DFT results

Q: What does PBEsol give for SnHfO<sub>4</sub> [No. 166]?
A: The density is 9.274 g/cm³, the mean distance to the nearest neighbour is 2.175 Å, the lattice constant a is 3.535 Å, the lattice constant c is 35.86 Å and the mean distance from the Sn site to its 8 nearest neighbours is 2.202 Å.